Simulation summary

* kalicinite (potassium hydrogen carbonate): r2SCAN+rVV10 and r2SCAN strongest infrared line 2859 cm-1, strongest infrared line's intensity 2840 km/mol, total infrared intensity 5814 km/mol, highest polar longitudinal frequency 3003 cm-1
* CoFe7 (P4/mmm): GGA-PBEsol electron phonon coupling lambda (carriers by spin, minority) 0.25, transport electron phonon coupling (carriers by spin, minority) 0.27